Computed values

PbSrTi2O6 (space group P4/mmm, #123), at a pressure of 20 GPa
functional: PBE
directional harmonic mean hole mass ⟨1/mh*⟩⁻¹: 0.472 m_0

2H-gallium arsenide, +3% (0001) biaxial strain
functional: MACE-MPA-0 (machine-learned potential)
softest optical mode frequency at q = 0 (negative if unstable): 58.63 cm-1

silver bifluoride (space group R-3m, #166), fixed NaHF2 cell
functional: PBEsol
softest optical mode frequency at q = 0 (negative if unstable): 126.7 cm-1

Sn3PbO4, sheet
functional: HSE06@PBE
remark: doubtful
EA: 2.42 eV

W3Cr5 (space group Cmm2, #35)
functional: PBEsol
computed band gap: 0.00 eV

Ge3N4 (space group I-43d)
functional: PBEsol
mean atomic volume: 11.4 Å³/atom

ScAl3N4 (space group P3m1)
functional: TPSS
conduction-band effective mass: 0.97 m_0

SnSiO4 (space group Cmmm, #65), +3% (001) biaxial strain
functional: PBE+D3
mean atomic volume: 10.6 Å³/atom